DFT results

According to RPBE against the same mixture relaxed again, Hf5Ga2N3 [R-3m] (compare: mixture) has an energy above the competing-phase mixture (RPBE) of 13 meV per atom.

At the r2SCAN meta-GGA level, Sc6O5 (1 0 -1) [C2/m] shows a work function Φ of 2.5 eV.